## C diffusion along the coincidence interface of Ru(0001) with β-Si3N4(0001), matched at 25:3 surface cells, rotated by 30°, Si3N4 strained by 2.6% and 2.6%
r2SCAN meta-GGA results
remark: this method missed its lab check; an idealized interface
relative energy of substitutional C, referenced to the most stable C state there: 1.38 eV
E(C_i) − E(most stable C state there): 0.00 eV

## carbon interfacial diffusion at the coincidence-lattice interface of Ru(0001) against Ti-terminated TiN(111), matched at 16:13 surface cells, rotated by 13.9°, TiN strained by 0.3% and 0.3%
r2SCAN meta-GGA results
remark: this method missed its lab check; an idealized interface
relative energy of substitutional C, referenced to the most stable C state there: 1.71 eV
E(C_i) − E(most stable C state there): 0.00 eV

## C grain-boundary diffusion in fcc Ir along the Σ5 (310)[001] symmetric tilt boundary
r2SCAN meta-GGA results
remark: this method missed its lab check
relative energy of substitutional C, referenced to the most stable C state there: 1.11 eV
E(C_i) − E(most stable C state there): 0.00 eV

## C diffusion along the Σ17 (530)[001] symmetric tilt grain boundary in bcc Mo
RPBE results
remark: the same calculation in r2SCAN missed its lab check
relative energy of substitutional C, referenced to the most stable C state there: 1.41 eV
E(C_i) − E(most stable C state there): 0.00 eV

## C diffusion along the Σ3 (111)[1-10] symmetric tilt grain boundary in fcc Cu
r2SCAN meta-GGA results
remark: this method missed its lab check
relative energy of substitutional C, referenced to the most stable C state there: 1.05 eV
E(C_i) − E(most stable C state there): 0.00 eV